Simulation summary

compound, space group, method, remark, E_form [eV per atom], experiment
alpha-Li2IrO3, C2/m, HSE06+D3, -, -1.5, -
CdI2-type TiTe2, -, r²SCAN+rVV10, -, -0.8, formation enthalpy -50.9 kcal/mol
GdCd4O(BO3)3, Cm, revPBE, -, -1.9, -
Gd5Si3, P6_3/mcm, "PET-OMATPES (a learned potential that was trained on r²SCAN), at its own relaxed structure and not DFT's", -, -0.7, -
BaHgS2, Pmc2_1, PBE, -, -1.2, -
CdI2-type CoBr2, -, B3LYP, it relaxed far from the starting structure, -0.9, "formation enthalpy -220.9 kJ/mol (C6, 298 K)"
TlBiTe2, R-3m, optB86b-vdW, -, -0.3, -
bixbyite In2O3, Ia-3, BEEF-vdW, -, -1.6, "formation enthalpy -926 kJ/mol, or -1.92 eV/atom (C-M2O3 type, 298 K)"